1. MgSnSi2O7 (#5): DFT (PBEsol) onset of strong absorption (10 per μm) 4.820 eV, reflectance at 589 nm 8.822 %, refractive index at 589 nm 1.845, extinction coefficient at 589 nm 0.000, refractive index at 193 nm 1.826, extinction coefficient at 193 nm 0.323
2. BeMg2SeTe2 (#44), +1.2% biaxial strain in the (010) plane: HSEsol onset of strong absorption (10 per μm) 4.195 eV, reflectance at 589 nm 17.93 %, refractive index at 589 nm 2.469, extinction coefficient at 589 nm 0.000, refractive index at 193 nm 2.170, extinction coefficient at 193 nm 2.420